| crystal | system | method | remark | minimum Ru–Al bond length [Å] | max. Ru-Al bond distance [Å] | d_min(Ru–Ru) [Å] | largest bond length d(Ru–Ru) [Å] | distance from surface Ru to the bonded Cl atom of the adsorbate [Å] |
|---|---|---|---|---|---|---|---|---|
| clean RuAl(110) surface | surface Ru atom (bonded to 6 Al and 4 Ru, and to Cl of the adsorbate; 0.1 Å above the adsorbate-free surface's top heavy atom; one of 2 alike) beside intact adsorbed BCl3, coverage 1.00 per nm² | r2SCAN+rVV10 | at best metastable, as a reacted form is lower | 2.58 | 2.62 | 2.99 | 3.03 | 2.55 |